Simulation summary

Compound & Symmetry & Case & Method & Remark & Result \\
\hline
XeF2 adsorption on hydroxylated hexagonal La2O3(0001), OH coverage 10.0 nm⁻² & - & molecularly adsorbed at 0.83 per nm² & r2SCAN+rVV10 & one of several forms of this termination; the surface is metastable, as it has a lower form; at best metastable, as a reacted form is lower in r2SCAN+rVV10 & net atoms-in-molecules (Bader) charge on the adsorbate -0.05 e; vacuum level shift upon adsorption 0.00 eV \\
perovskite compound BaSnO3 & - & sp. gr. I4/mcm, zero-stress lattice held fixed, one domain at 0 K, pseudocubic a, b, c from shortest to longest & LDA & its symmetry isn't settled & mean static relative permittivity 20.3; εs along a 20.4; zero-frequency dielectric constant for E ∥ b 20.4; static k value in the c direction 20.3 \\
bare Ru(0001) slab & - & surface Ru atom (bonded to 9 Ru, and to O of the adsorbate; level with the adsorbate-free surface's top heavy atom) beside intact adsorbed tBuCOOH, at a coverage of 0.99/nm² & RPBE ΔSCF on r2SCAN+rVV10 geometries & its lab check passed, but had no case like this & Fermi-referenced Ru 3d5/2 XPS binding energy calibrated to a single measured peak 279.87 eV; Ru 3d5/2 binding energy shift relative to the substrate peak -0.13 eV \\
bare Pt(111) & - & reaction MoCl5 → MoCl4* + Cl* at a full inhibitor layer of acetic acid (bound by AcOH → C2H3O2* + ½ H2; 7.2 per nm²), 1.67 nm² cell & optB88-vdW//r2SCAN+rVV10 & not checked against measurements; a surface atom is drawn up, over an unknown barrier; an inhibitor lifts off the surface, over an unknown barrier; an unconfirmed saddle; includes a rearrangement of the surface; the adsorbed precursor is ionized, so this holds only at about one per cell; the inhibitors move aside, over an unknown barrier & reaction barrier from the adsorbed state 2.04 eV \\
amorphous In-Ga-Zn oxide (In:Ga:Zn = 1:3:6) & - & Ga atom (bonded to 4 O; 3.97 Å from the defect) at interstitial H (charge -1; as H on metal; nearest metals Zn at 1.6 Å, Zn at 1.7 Å, Ga at 2.3 Å, Zn at 2.8 Å and In at 3.1 Å) & LAK on r2SCAN geometries & such values missed their lab check; a learned potential made the glass; usually not the lowest form at this charge & gallium-71 quadrupolar coupling C_Q -17.7 MHz \\
low-density amorphous structure of InGaZnO4 at 5.53 grams per cubic centimetre & - & O atom (bonded to 2 In and 1 Ga; 2.69 Å from the defect) at an O vacancy holding one H (charge -1; as H on metal; the missing O was bonded to 3 In and 1 Zn; nearest metals In at 1.7 Å, Zn at 2.0 Å, In at 2.5 Å, In at 2.7 Å and In at 2.8 Å) & r²SCAN & such values missed their lab check; a learned potential made the glass; it may ionize in a larger cell; metals trap two of the electrons, and in HSE06 such forms are almost never as stable as charge +1 & C_Q (e²qQ/h) of ¹⁷O 4.97 MHz; EFG asymmetry parameter η 0.45 \\
conversion of gas-phase W(CO)6 to solid elemental tungsten and 6 equiv of CO gas & - & - & ωB97M-V with measured sublimation enthalpies & this method missed its lab check & 298 K reaction enthalpy 2.24 eV \\
amorphous In-Ga-Zn oxide (In:Ga:Zn = 2:1:1) & - & O atom (bonded to 1 In, 1 Ga and 1 Zn; 2.76 Å from the defect) at an O vacancy holding two H (charge 0; as two H on metals; the missing O was bonded to 2 In and 2 Zn; nearest metals Zn at 2.0 Å, In at 2.1 Å, In at 2.2 Å, Zn at 2.5 Å and Zn at 3.4 Å) & r²SCAN & such values missed their lab check; a learned potential made the glass & C_Q (e²qQ/h) of ¹⁷O 4.34 MHz; EFG asymmetry parameter η 0.46 \\
F_O in amorphous In-Zn oxide (In:Zn = 2:1) & - & at an O site with original In–O bond lengths of 2.05, 2.11 and 2.13 Å, EF at the CBM, referenced to ½F2 and ½O2 & DD-PBE0 & a learned potential made the glass; not checked against measurements; one site in one model & defect formation energy E^f[X^q] for q = +1 -0.96 eV; defect formation energy E^f[X^q] for q = -1 -0.44 eV \\
BaIrP & P213 & r2SCAN structure & GGA-PBEsol & - & specific Sharvin conductance, (001) plane 0.191 ×10¹⁵ S/m²; specific Sharvin conductance, (110) plane 0.196 ×10¹⁵ S/m²; specific Sharvin conductance, (111) plane 0.204 ×10¹⁵ S/m² \\
reaction Rh(acac)3(g) + 57/4 O2(g) → Rh(s) + 9 CO2(g) + 6 CO(g) + 21/2 H2O(g) & - & acac: acetylacetonate & RPBE//rev-vdW-DF2 & this method missed its lab check, putting depositions too far uphill & E_elec(products) − E_elec(reactants) -52.45 eV; reaction free energy at 200 °C with each gas at 1 bar -59.98 eV; reaction free energy at 300 °C with each gas at 1 bar -61.49 eV; reaction free energy at 400 °C with each gas at 1 bar -63.00 eV \\
chlorinated m-HfO2(-111), Cl areal density 9.2 × 10¹⁴ cm⁻² & - & reaction Hf(SCH3)* + 3 Cl* → Hf vacancy + HfCl3(SCH3)(g) at a top Hf atom (originally bonded to 4 O and 3 Cl), 1.31 nm² slab cell & ωB97M-V//r2SCAN+rVV10 & not checked against measurements; includes the strain of a crowded layer; may include a rearrangement of the surface & desorption energy of the etching product 2.25 eV \\
CoSi & No. 198 & self-supporting film (orientation (100), thickness 2.41 nm), slab of 44 atomic layers ending in Co/Si on each side, both truncated 0.87 Å above the next Co/Si plane, 300 K, current flow along the in-plane <100> axis of lower conductance & RPBE on rescaled r2SCAN geometries & not checked against measurements; functionals differ widely on its moments & ballistic conductance per unit width G/W 4.87 G₀/nm; area-specific ballistic conductance G_bal/A 0.154 ×10¹⁵ S/m²; ballistic conductance per area normalized to the bulk value 2.04; (σ/τ)/(σ/τ)_bulk at equal constant τ 1.70; percentage of ballistic conductance carried by majority-spin electrons 59 % \\
c-BN & - & silicon interstitial defect, charge q = 0, n_def = 1×10²⁰ cm⁻³ & r2SCAN + T-matrix and Boltzmann transport & this method missed its lab check & phonon thermal conductivity at 200 K 339 W m⁻¹ K⁻¹; phonon thermal conductivity at 400 K 212 W m⁻¹ K⁻¹; phonon thermal conductivity at 600 K 189 W m⁻¹ K⁻¹ \\
Si & - & platinum at a substitutional site next to tin at a substitutional site, total spin moment of 0 μB in the 0 charge state and 1 μB in the -1 charge state & r²SCAN & the spin is unsure; this method missed its lab check & (0/−) level relative to the valence band maximum 0.77 eV; (0/−) level's depth below the conduction band minimum 0.01 eV \\
gas-phase dissociation GaF3(PMe3)⁺ (in loosely held pieces) → GaF2(PMe3) + F⁺ & - & - & ωB97M-V//ωB97X-D3(BJ) & not checked against measurements & D(0 K) 13.87 eV \\
(In, Li) co-doped anatase TiO2 (1 In_Ti + 1 Li_i in 8 f.u.) & - & minimum-energy configuration among those tried, stress σ = 0, SG Cm, ideal anatase axes a ≤ b & PBEsol on r2SCAN+rVV10 geometries & not checked against measurements & mean Born effective charge Z*aa of Ti 6.25 e; average Born effective charge of Ti along the b axis 6.26 e; mean Born effective charge Z*cc of Ti 5.51 e; mean Born effective charge Z*aa of In 3.75 e; average Born effective charge of In along the b axis 3.75 e; mean Born effective charge Z*cc of In 3.91 e \\
hydrogenated amorphous silicon carbonitride (a-SiCN:H, 21 at.% H, Si46N32C26H28 cell) & - & one NO molecule, static, min.-energy site, 1 cell, d(center–nearest atom) = 2.27 Å in pristine glass, min. contact d(N···H) = 2.18 Å & r2SCAN+rVV10 & the glass is a bond-switching model; the search can miss sites where the gas takes an electron or reacts; for the intact gas, which may also react with the glass; the gas is partly an ion, which semilocal DFT favours; another electronic state may be lower & highest harmonic eigenfrequency of the guest with the glass immobilised 1540 cm⁻¹; rigid-host harmonic frequency ω of guest mode 2 (in descending order of frequency) 130 cm⁻¹; harmonic wavenumber ν̃ of the 3rd highest guest mode in a rigid glass matrix 110 cm⁻¹; 4th highest harmonic frequency of the guest (host atoms fixed) 90 cm⁻¹; 5th highest harmonic frequency of the guest (host atoms fixed) 80 cm⁻¹; 6th highest harmonic frequency of the guest (host atoms fixed) 50 cm⁻¹ \\
reaction Ti(CH3)2(Cp)* → Ti(CH3)2* + (Cp)* on Si-terminated C54-TiSi2(111) & - & - & harmonic transition-state theory on optB88-vdW//rev-vdW-DF2 & the same calculation in rev-vdW-DF2 missed its lab check on barriers; the surface itself rearranges; the path may rise further; only an estimate, as no saddle converged & lg(k_rev/s⁻¹) at 300 °C, site-normalised, unit coverages 5.6 \\
wurtzite Al0.67Sc0.33N co-doped with Mg (8.33% of cation sites) and Si (8.33% of cation sites) & - & no applied stress, one SQS realization with cell contents Al24Sc16Si4Mg4N48, uniformly poled (one domain) & r²SCAN & the same calculation in r2SCAN+rVV10 missed its lab check & d33 23.2 pm/V; d31 -8.3 pm/V; d15 -2.5 pm/V; effective d33,f of a film clamped by its substrate, along c 12.54 pm/V \\
HF-induced Si–O scission in the SiH(SiH3)2-OH cluster model of silicon under aqueous conditions & - & 3 extra explicit H2O, [etchant] = 1 M, associative pathway & LC-ωPBE-D3(BJ)/SMD//B3LYP-D4 & this method missed its lab check & effective activation Gibbs energy at 25 °C (maximum rise above the lowest preceding minimum, reactants included) 60.2 kJ mol⁻¹; log10(k_Eyring/s⁻¹) per bond at 25 °C with 1 mol/L etchant 2.2 \\
scission of SiHF3* into SiF3* and H* on the (011) face of PtSi terminated by Si (axes b < a < c) & - & - & RPBE//rev-vdW-DF2 & not checked against measurements & ΔE_rxn (species adsorbed separately) -1.13 eV \\
dried amorphous SiO2 surface with strained, exposed Si and a free OH density of 1.4 nm⁻² & - & surface Si atom (bonded to 3 O, and to F of the adsorbate; 1.5 Å below the adsorbate-free surface's top heavy atom) beside reacted SiF4 (split into F3Si (on O) and F (on Si)), at a coverage of 0.69/nm² & r2SCAN on r2SCAN+rVV10 geometries & one small patch, and a learned potential made the glass; the surface is metastable, as it has a lower form; other products may be lower & Bader charge on Si in the ground state 3.24 e; Bader charge of Si with the core hole (hole charge included) 3.54 e \\
gas-phase DEA reaction IrBr4 + e⁻ → IrBr3⁻ + Br & - & - & r2SCAN-D4//ωB97X-D3(BJ) & not checked against measurements; a ground state's spin is unsure & thermochemical threshold at 0 K -0.99 eV \\
amorphous In-Zn oxide (In:Zn = 1:3) & - & O atom (bonded to 1 In and 3 Zn; 3.37 Å from the defect) at interstitial H (charge +1; as a hydroxyl; nearest metals Zn at 2.4 Å, Zn at 2.5 Å, Zn at 2.5 Å, Zn at 2.5 Å and In at 2.6 Å) & LAK on r2SCAN geometries & such values missed their lab check; a learned potential made the glass & C_Q (e²qQ/h) of ¹⁷O 3.39 MHz \\
gaseous NbS⁺ & - & triplet, cation of: niobium monosulfide & ωB97X-D3(BJ) & - & Hirshfeld charge on Nb 1.07 e; Hirshfeld charge on S -0.07 e; spin population (Hirshfeld) of the niobium atom 2.19; spin population (Hirshfeld) of the sulfur atom -0.19 \\
gaseous Ru(NH2)3 & - & name: triamidoruthenium & CCSD(T)//ωB97X-D3(BJ) & not checked against measurements; a ground state's spin is unsure & adiabatic ionization energy (AIE) 7.41 eV \\
gas-phase bond fission of ReOF4 yielding ReF4 + O & - & - & r2SCAN-D4//ωB97X-D3(BJ) & not checked against measurements & D_0 6.61 eV \\
the aqueous cleavage of the Ge-Si bond of Ge(OH)2F-SiH3 (a cluster model of SiGe) by water & - & 3 further explicit waters, in pure water, associative path & ωB97M-V/SMD//B3LYP-D4 & this method missed its lab check; the change with temperature is unreliable; ωB97M-V's barriers for Ge and SiGe are far above those from measured etch rates & effective activation Gibbs energy at 80 °C (maximum rise above the lowest preceding minimum, reactants included) 196.5 kJ mol⁻¹; base-10 logarithm of the per-bond Eyring rate (s⁻¹) in neat water at 80 °C -16.2; effective activation Gibbs energy at 160 °C (maximum rise above the lowest preceding minimum, reactants included) 210.5 kJ mol⁻¹; base-10 logarithm of the per-bond Eyring rate (s⁻¹) in neat water at 160 °C -12.4 \\
bare α-Al2O3 (0001) substrate & - & O atom (bonded to C, and to Al of the surface) of intact adsorbed acetone, at a coverage of 0.73/nm² & r2SCAN ΔSCF on r2SCAN+rVV10 geometries & not checked against measurements & initial-state part of the O 1s shift (relative to O bonded to C in gaseous acetone) 2.47 eV \\
Al on the Co sublattice at the Σ3 (112)[1-10] symmetric tilt GB of CaF2-type CoSi2 & - & Co-site substitution, d = 1.0 Å from the GB plane, GB area per solute 1.04 nm² & r²SCAN & not checked against measurements; the solute relaxes over 1 Å off that site & impurity segregation energy with respect to a substitutional lattice site in bulk CoSi2 (negative if bound) 0.49 eV \\
CH2NH on Ru/Si-terminated RuSi(110) (CsCl prototype) & - & - & detailed balance with unit sticking on r2SCAN+rVV10//rev-vdW-DF2 & the same calculation in rev-vdW-DF2 missed its lab check on binding energies & log10(k_des/s⁻¹) at 200 °C 4.0; log10(k_des/s⁻¹) at 300 °C 6.4; log10(k_des/s⁻¹) at 400 °C 8.1 \\